Q: What does r2SCAN+rVV10 give for Tl₄Er₃ScS₈ (space group R3̄m)?
A: The formation energy is -1.70 eV/atom.